Q: What does r2SCAN give for S on O's site in alpha-quartz SiO2 (P3221)?
A: The shortest S–Si separation, defect charge +1 is 2.17 Å, the displacement of S from the lattice site in charge state +1 is 0.65 Å, the shortest S–Si separation, defect charge 0 is 2.06 Å, the displacement of S from the lattice site in charge state 0 is 0.62 Å, the shortest S–Si separation, defect charge -2 is 2.05 Å and the displacement of S from the lattice site in charge state -2 is 0.65 Å.

Task: estimate the r2SCAN result for a S_N center in alpha-Si3N4 (No. 159) (6c Wyckoff site, 3 Si neighbors, mean distance 1.73 Å) (remark: this charge state isn't settled).
Answer: shortest S–Si separation, defect charge -2 2.13 Å, displacement of S from the lattice site in charge state -2 1.81 Å, shortest S–Si separation, defect charge -3 2.25 Å and displacement of S from the lattice site in charge state -3 1.94 Å